Simulation summary

compound	space group	case	method	remark	result	observed
SiSSe	C2/m	under 4 GPa pressure	r2SCAN+D3(BJ)	without LO-TO splitting	highest zone-center phonon frequency 592 cm-1	-
ScZrP	P4/nmm	-	DFT-r2SCAN	-	density of states within about 0.2 eV of the Fermi level 0.851 states/eV per atom; Drude plasma energy (mean over directions) 3.566 eV; Drude plasma energy (in the basal plane) 4.049 eV; Drude plasma energy (along c) 2.314 eV; resistivity times mean free path, ρλ (mean over directions) 12.75 10⁻¹⁶ Ω m²; resistivity times mean free path, ρλ (in the basal plane) 10.07 10⁻¹⁶ Ω m²	-
ordered Ta0.75Nb0.25Cr2	P-4m2	-	DFT-PBEsol	-	volume 13.5 Å³/atom	-
PtCuTiMg	F-43m	-	DFT (LDA)	-	computed band gap 0.00 eV	-
GaAlBaPo4	I222	-	r2SCAN+rVV10	-	computed band gap 0.60 eV	-
hafnium(IV) oxide	Pmn21	-	DFT-PBEsol	-	static dielectric constant 20.8	HfO2 (phase not stated): static permittivity 25 (gate dielectric)
Zr3C2N	P-3m1	-	DFT-r2SCAN	-	density of states within about 0.2 eV of the Fermi level 0.167 states/eV per atom; shear modulus (Hill average) 181.8 GPa; Young's modulus (Hill average) 435.5 GPa; elastic constant C11 484.1 GPa; elastic constant C12 120.1 GPa; elastic constant C13 119.9 GPa	-
Ra4S3O	C2/m	-	HISS	doubtful	mean electron effective mass 0.58 m_e	-